Task: estimate the DD-RSH-CAM result for the point defect Ta_Si in zinc-blende Ge0.5Si0.5.
Answer: distance from the Ta atom to its nearest neighbour, Ge (charge 0) 2.50 Å and displacement of the Ta atom from the lattice site (charge 0) 0.19 Å